Computed values

We ran PBEsol on HSE06 geometries on a Hg_Si center in beta-Si₃N₄ (charge +1, spin 3/2, about C1 symmetry, nucleus: Si with 4 N at 1.71 to 1.74 Å, 1.74 Å from the atom with the most spin, the lower in isotropic coupling's size of 2 such) (remark: the ground state is unsure; the isotropic part lacks core polarization) and found that its ²⁹Si isotropic hf coupling (Axx + Ayy + Azz)/3 is 7.02 MHz and its anisotropic part b of the silicon-29 hyperfine interaction (where A∥ = a + 2b) is -0.22 MHz.
When N on O's site next to Ti on Hf's site in HfSiO4 (I41/amd) (charge 0, spin 1/2, about Cs symmetry, nucleus: Si with 3 O at 1.62 to 1.63 Å and 1 N at 1.73 Å, 1.73 Å from the atom with the most spin) is calculated with HSE06 (remark: the isotropic part lacks core polarization), the ²⁹Si isotropic hf coupling (Axx + Ayy + Azz)/3 is 32.5 MHz and the anisotropic part b of the silicon-29 hyperfine interaction (where A∥ = a + 2b) is 1.14 MHz.
When a nearest-neighbor Coᵢ–Zn_Si pair in Si (charge -1, spin 1, about C3v symmetry, nucleus: Si with 4 Si at 2.35 to 2.36 Å, 4.53 Å from the atom with the most spin, mean of 3 alike) is calculated with r2SCAN on HSE06 geometries (remark: the isotropic part lacks core polarization), the ²⁹Si isotropic hf coupling (Axx + Ayy + Azz)/3 is -4.51 MHz and the anisotropic part b of the silicon-29 hyperfine interaction (where A∥ = a + 2b) is -0.49 MHz.
When interstitial Si in 3C-SiC (F-43m) (3C polytype, charge +2, spin 1, about C3v symmetry, nucleus: Si with 4 C at 1.83 Å and 6 Si at 2.38 to 2.40 Å, part of the defect and with the most spin) is calculated with PBEsol on HSE06 geometries (remark: the ground state is unsure; the cell is far too small for this state; the isotropic part lacks core polarization), the ²⁹Si isotropic hf coupling (Axx + Ayy + Azz)/3 is -1.86 MHz and the anisotropic part b of the silicon-29 hyperfine interaction (where A∥ = a + 2b) is 0.91 MHz.